compound, symmetry, system, theory, density of states within about 0.2 eV of the Fermi energy [states/eV per atom], E_strained − E_unstrained [meV/atom], longitudinal stress in uniaxial tension (+) or compression (−) [GPa]
tetragonal BaLaTi2N5, "P4/mmm, no. 123", +1.5% axial strain along [001] at fixed cross-section, GGA-PBEsol, 0.604, 1.890, 3.358